First-principles data

Formula	Space group	System	Functional	Energy of substitution [eV]
ordered Hf0.5Ti0.5Si	Pmc2_1, No. 26	titanium-site manganese (MnTi), sublattice concentration 1/8	PBE	1.88